Simulation summary

Calculations on an ordered monolayer of the phosphonic acid C11H25O4P (R-PO(OH)2 → RPO3H* + ½ H2, R = 11-hydroxyundecyl) on adsorbate-free Rh(111) surface (Γ = 4.6 molecules nm⁻², 2/cell) with BEEF-vdW on rev-vdW-DF2 geometries (remark: this kind of calculation missed its lab check; such changes were mostly too negative) yield a change in work function on coating of -1.46 eV.

With optB88-vdW on rev-vdW-DF2 geometries, we obtain for an ordered monolayer of the carboxylic acid C13H23F3O2 (R-COOH → RCOO* + H*, R = 12,12,12-trifluorododecyl, H* on a surface anion) on uncoated GaN(101̄0) substrate (Γ = 2.43 molecules nm⁻², 2/cell) (remark: this kind of calculation missed its lab check; such changes were mostly too negative) a change in work function on coating (the step in the vacuum level, with no band bending) of -0.54 eV.

With rev-vdW-DF2, we obtain for an ordered monolayer of the carboxylic acid C12H25NO2 (R-COOH → RCOO* + ½ H2, R = 11-aminoundecyl) on bare Mo(110) (4.77 molecules per nm², 1 per cell) (remark: this kind of calculation missed its lab check; such changes were mostly too negative; a carboxylate has bent over, and binds through its carbon too) a change in work function on coating of -1.68 eV.

With optB88-vdW on rev-vdW-DF2 geometries, we obtain for an ordered monolayer of the carboxylic acid C5H10O2 (R-COOH → RCOO* + H*, R = butyl, H* on a surface anion) on uncoated MgO(100) substrate (Γ = 4.55 molecules nm⁻², 2/cell) (remark: this kind of calculation missed its lab check; such changes were mostly too negative) a change in work function on coating (the step in the vacuum level, with no band bending) of 0.80 eV.

Calculations on an ordered monolayer of the phosphonic acid C18H39O3P (R-PO(OH)2 → RPO3H* + ½ H2, R = octadecyl) on uncoated TiN(100) substrate (Γ = 4.48 molecules nm⁻², 2/cell) with r2SCAN+rVV10 on rev-vdW-DF2 geometries (remark: this kind of calculation missed its lab check; such changes were mostly too negative) yield a change in work function on coating of 0.53 eV.

Calculations on an ordered monolayer of the phosphonic acid C4H11O3P (R-PO(OH)2 → RPO3H* + ½ H2, R = butyl) on bare CoSi2(111), ending in a Si-Co-Si trilayer (3.28 molecules per nm², 2 per cell) with optB88-vdW on rev-vdW-DF2 geometries (remark: this kind of calculation missed its lab check; such changes were mostly too negative; noisy by about 0.05 eV; a proton has passed between the heads, so the equation gives their average form; includes a rearrangement of the surface) yield a change in work function on coating of -2.54 eV.

Calculations on an ordered monolayer of the phosphonic acid C12H11O3P (R-PO(OH)2 → RPO3H* + H*, R = biphenyl-4-yl, H* on a surface anion) on ZrO₂(1̄11) (monoclinic, clean surface) (Γ = 4.51 molecules nm⁻², 2/cell) with BEEF-vdW on rev-vdW-DF2 geometries (remark: this kind of calculation missed its lab check; such changes were mostly too negative; a proton has passed between the heads, so the equation gives their average form) yield a change in work function on coating (the step in the vacuum level, with no band bending) of -1.25 eV.

With rev-vdW-DF2, we obtain for an ordered monolayer of the phosphonic acid C6H6F9O3P (R-PO(OH)2 → RPO3H* + ½ H2, R = 1H,1H,2H,2H-perfluorohexyl) on adsorbate-free Cu(100) surface (Γ = 2.25 molecules nm⁻², 1/cell) (remark: this kind of calculation missed its lab check; such changes were mostly too negative) a change in work function on coating of -0.74 eV.

With rev-vdW-DF2, we obtain for an ordered monolayer of the carboxylic acid C7HF5O2 (R-COOH → RCOO* + ½ H2, R = pentafluorophenyl) on uncoated NiAl(110) substrate (Γ = 4.33 molecules nm⁻², 2/cell) (remark: this kind of calculation missed its lab check; such changes were mostly too negative) a change in work function on coating of -0.15 eV.

With r2SCAN+rVV10 on rev-vdW-DF2 geometries, we obtain for an ordered monolayer of the phosphonic acid C12H11O3P (R-PO(OH)2 → RPO3H* + ½ H2, R = biphenyl-4-yl) on adsorbate-free Ru(0001) surface (Γ = 3.97 molecules nm⁻², 2/cell) (remark: this kind of calculation missed its lab check; such changes were mostly too negative) a change in work function on coating of -2.44 eV.

Calculations on an ordered monolayer of the thiol C11H25NS (R-SH → RS* + ½ H2, R = 11-aminoundecyl) on uncoated RuAl(110) substrate (Γ = 5.32 molecules nm⁻², 2/cell) with BEEF-vdW on rev-vdW-DF2 geometries (remark: this kind of calculation missed its lab check; r2SCAN+rVV10's magnetism here may be an artefact; such changes were mostly too negative) yield a change in work function on coating of -0.64 eV.

Calculations on an ordered monolayer of the alkyne C20H38 (Si-H* + R-C≡CH → Si-CH=CHR*, R = octadecyl) on Si(110):H (1 H per topmost Si) (Γ = 4.79 molecules nm⁻², 2/cell) with rev-vdW-DF2 (remark: this kind of calculation missed its lab check; such changes were mostly too negative) yield a change in work function on coating (the step in the vacuum level, with no band bending) of -0.97 eV.